Calculated properties

grattarolaite (Fe3O7P)
functional: r2SCAN+U
total magnetic moment per atom: 0.00 Bohr magnetons per atom

Sc2TiPtN in P4/mmm
functional: r²SCAN
total magnetic moment per atom: 0.00 Bohr magnetons per atom

Ce2MnCoSb2O2 in Pm
functional: r²SCAN
total magnetic moment per atom: 0.00 Bohr magnetons per atom

Al2IrCo3Mn2 in P-4m2
functional: r²SCAN
total magnetic moment per atom: 1.04 Bohr magnetons per atom

Mn2LiK3Cl9 in P-3m1
functional: r2SCAN+U
total magnetic moment per atom: 0.60 Bohr magnetons per atom

Ir5CoMg2B2 in P4/mbm
functional: r²SCAN
total magnetic moment per atom: 0.00 Bohr magnetons per atom

TlLaCu2F8 in I422
functional: r²SCAN
total magnetic moment per atom: 0.17 Bohr magnetons per atom

SnIn2Pt2RuY3 in Amm2
functional: r²SCAN
total magnetic moment per atom: 0.00 Bohr magnetons per atom

NaFe4Mo5O20 in P-1
functional: r2SCAN+U
total magnetic moment per atom: 0.00 Bohr magnetons per atom

NpFrSe2 in P63/mmc
functional: r2SCAN+rVV10
total magnetic moment per atom: 0.00 Bohr magnetons per atom

CoFeCaB2 in I-4m2
functional: r²SCAN
total magnetic moment per atom: 0.00 Bohr magnetons per atom

Mn2CrGeS6 in R3
functional: r²SCAN
total magnetic moment per atom: 1.04 Bohr magnetons per atom

VNiRhIr in Pmmm
functional: r²SCAN
total magnetic moment per atom: 0.16 Bohr magnetons per atom

AlMn8W3 in P3m1
functional: r²SCAN
total magnetic moment per atom: 0.00 Bohr magnetons per atom

Cu3Mo2O10H2 in P-1
functional: r²SCAN
total magnetic moment per atom: 0.00 Bohr magnetons per atom

AlFe5V4 in P4/mmm
functional: r²SCAN
total magnetic moment per atom: 0.00 Bohr magnetons per atom